crystal & symmetry & functional & result \\
\hline
monoclinic La$_{2}$MnRh$_{4}$B$_{4}$ & C2/m, #12 & r²SCAN & mean Mn–neighbor distance (4 nearest neighbors) 2.142 Å; mean Rh–neighbor distance (4 nearest neighbors) 2.164 Å \\
orthorhombic Mn$_{3}$CuO$_{4}$ & Fmmm, #69 & r²SCAN & mean Mn–neighbor distance (4 nearest neighbors) 1.925 Å \\